PBEsol (partly with r²SCAN force constants) + T-matrix and Boltzmann transport run on ZnInGaO4 (space group R3m), substitutional boron on the indium site (B_In), charge state +3, 1 unpaired e⁻, B relaxed off-site, ordered model, free-carrier scattering excluded, N_d = 1×10²⁰ cm⁻³ (remark: the same calculation in r2SCAN missed its lab check on dopants that give free carriers; the defect's scattering is probably a little low; leaves out scattering by the defect's spin or reorientation; the real, disordered material conducts heat much less well) finished: mean phonon-defect scattering rate (0.5 THz) = 0.28 ns⁻¹, mean phonon-defect scattering rate (1 THz) = 4.5 ns⁻¹, mean phonon-defect scattering rate (1.5 THz) = 22 ns⁻¹, mean phonon-defect scattering rate (2 THz) = 110 ns⁻¹, mean phonon-defect scattering rate (3 THz) = 120 ns⁻¹, mean phonon-defect scattering rate (4 THz) = 140 ns⁻¹